DFT results

| formula | symmetry | case | theory | calculated bandgap energy [eV] |
|---|---|---|---|---|
| monoclinic PdNi$_3$Ge$_4$ | Pm | -2.4% (010) biaxial strain, out-of-plane dimension fixed | LDA | 0.00 |